Computed values

K4BaP2 (space group R3m)
functional: r²SCAN+rVV10
total magnetic moment per atom: 0.00 μB per atom

La1 Pt1 Sb1 (space group P6_3/mmc)
functional: r²SCAN+rVV10
total magnetic moment per atom: 0.00 μB per atom

Ba3 O9 Ra1 Ta2 (space group P6_3/m)
functional: r²SCAN+rVV10
total magnetic moment per atom: 0.00 μB per atom

Cu3 Ru5 Ti6 (space group P4/mmm)
functional: DFT-PBE
total magnetic moment per atom: 0.00 μB per atom

Ca2InTe2I3 (space group P3m1)
functional: r²SCAN+rVV10
total magnetic moment per atom: 0.00 μB per atom

Ga1 Pd1 Rh1 Ti1 (space group F-43m)
functional: DFT-r2SCAN
total magnetic moment per atom: 0.00 μB per atom

Cu2 Ga1 O4 Rh1 (space group R-3m)
functional: DFT-r2SCAN
total magnetic moment per atom: 0.00 μB per atom

SmNbO4 (samarium orthoniobate) (space group P2_1/c)
functional: DFT-r2SCAN
remark: 4f moments left out
total magnetic moment per atom: 0.00 μB per atom

Al1 O3 Sb1 (space group R3m)
functional: r²SCAN+rVV10
total magnetic moment per atom: 0.00 μB per atom

F6 Hg3 Sn1 (space group P-1)
functional: r²SCAN+rVV10
total magnetic moment per atom: 0.00 μB per atom

Au1 Na2 P1 (space group Cmcm)
functional: DFT-r2SCAN
total magnetic moment per atom: 0.00 μB per atom

Hf2Se (dihafnium selenide) (space group P6_3/mmc)
functional: r²SCAN+D4
total magnetic moment per atom: 0.00 μB per atom

As1 Bi1 K2 Sn2 (space group Pmn2_1)
functional: DFT-r2SCAN
total magnetic moment per atom: 0.00 μB per atom

Cd2 O6 Te1 Zn1 (space group P2_1/c)
functional: r²SCAN+rVV10
total magnetic moment per atom: 0.00 μB per atom

Cl1 F1 O2 Sb2 (space group Cm)
functional: HSE06+D3
total magnetic moment per atom: 0.00 μB per atom

Cs2 Cu2 S4 Sn1 (space group Ibam)
functional: DFT-r2SCAN
total magnetic moment per atom: 0.00 μB per atom

α-stannous selenide
functional: vdW-DF3-opt2
total magnetic moment per atom: 0.00 μB per atom

KC4N3 (potassium tricyanomethide) (space group Pmmn)
functional: DFT-r2SCAN
total magnetic moment per atom: 0.00 μB per atom

Ba1 Ga1 Mg1 (space group P4/nmm)
functional: DFT-PBEsol
total magnetic moment per atom: 0.00 μB per atom

Hf1 Pt1 S2 Se2 (space group P-3m1)
functional: r²SCAN+D4
total magnetic moment per atom: 0.00 μB per atom

Pd3Hg (space group I4/mmm)
functional: r²SCAN+rVV10
total magnetic moment per atom: 0.00 μB per atom

Br6 Ge1 K2 (space group Fm-3m)
functional: DFT-r2SCAN
total magnetic moment per atom: 0.00 μB per atom

Cd3IBr5 (space group P31m)
functional: HSE06+D3
total magnetic moment per atom: 0.00 μB per atom

I3 K1 Mg1 (space group P6_3/m)
functional: r²SCAN+rVV10
total magnetic moment per atom: 0.00 μB per atom

H3 K3 Pd2 (space group R-3m)
functional: DFT-r2SCAN
total magnetic moment per atom: 0.00 μB per atom

Rh1 Ru1 Sb2 (space group Pmc2_1)
functional: r²SCAN+rVV10
total magnetic moment per atom: 0.00 μB per atom

antiperovskite manganese copper nitride (space group Pm-3m)
functional: DFT-r2SCAN
remark: the magnetic order is undecided
total magnetic moment per atom: 2.14 μB per atom

BOF (space group Pca21)
functional: DFT-r2SCAN
total magnetic moment per atom: 0.00 μB per atom

Li2MgIn3 (space group Pmma)
functional: DFT-r2SCAN
total magnetic moment per atom: 0.00 μB per atom

Bi1 O8 Sm1 V2 (space group I-4)
functional: DFT-r2SCAN
remark: 4f moments left out
total magnetic moment per atom: 0.00 μB per atom

Ga1 Ni1 Si2 (space group P3m1)
functional: r²SCAN+rVV10
total magnetic moment per atom: 0.00 μB per atom

Br5 Cs2 Ge2 I1 (space group Pm)
functional: r²SCAN+rVV10
total magnetic moment per atom: 0.00 μB per atom